Computed values

Within BEEF-vdW, Ba5Au2Ga in Fmmm is found to have a DOS within ~0.4 eV of E_F of 1.047 states/eV per atom.
Within PBEsol+U, S on the Cl site in Cs2PuCl6 in P-3m1 (on 1 of 18 sublattice sites) (remark: doubtful) is found to have a computed widest band gap in the vicinity of the Fermi level of 0.630 eV and a computed energy of the lowest unoccupied state relative to the highest occupied state of 0.630 eV.
RuPdPtO6 in P312 was studied in HLE17, where its DOS within ~0.4 eV of E_F equals 0.331 states/eV per atom, its electron spin polarization in an energy window around E_F equals -95.05 % and its largest local spin magnetic moment μ_spin equals 1.542 μB.
Within hybrid DFT (HSE06), Au on the Ag site in BaMg2AgZn in I4mm (on 1 of 9 sublattice sites) is found to have a DOS within ~0.4 eV of E_F of 0.575 states/eV per atom.
A (110) film of Sc2ZnGa (about 9 Å thick, with In for the outermost Ga) was studied in DFT-PBEsol, where its DOS within ~0.2 eV of E_F equals 0.908 states/eV per atom.
Within HSE06+SOC, Sn on the Rh site in a sheet of RhSbS3 (on 1 of 8 sublattice sites) (remark: doubtful: the cells may be in different spin or electronic states, so their differences needn't come from the stated change) is found to have a computed widest band gap in the vicinity of the Fermi level of 0.419 eV and a computed energy of the lowest unoccupied state relative to the highest occupied state of 0.419 eV.
Within DFT-PBEsol, the (101) surface of Y3ScAg2 in P4/mmm (10.2 Å film) is found to have a specific surface energy of 1.26 J/m².
Within PET-OMAD-S (machine-learned potential), Nb2V3Ru in Cmmm is found to have a bulk modulus K of 186 GPa.
Within BEEF-vdW, a neutral Rh-site vacancy in RuRhGa2 in P4/mmm (periodic cell with 32 atoms) is found to have a DOS within ~0.4 eV of E_F of 0.448 states/eV per atom.
Vanadium on the Cr site in Ta2CrFe3 in R-3m (on 1 of 4 sublattice sites) was studied in DFT-PBEsol, where its DOS within ~0.4 eV of E_F equals 1.265 states/eV per atom, its electron spin polarization in an energy window around E_F equals -10.73 %, its total magnetic moment per cell equals 5.583 μB and its largest local spin magnetic moment μ_spin equals 0.577 μB.
Pt5Cu7 in P3m1 was studied in DFT-PBEsol, where its E_form equals -0.09 eV atom⁻¹.
ordered GeSe0.5Te0.5(010) in Cm (slab thickness = 6.1 Å) was studied in vdW-DF3-opt2 (remark: doubtful: it includes the strain energy of another functional's geometry), where its specific surface energy equals 0.50 J/m².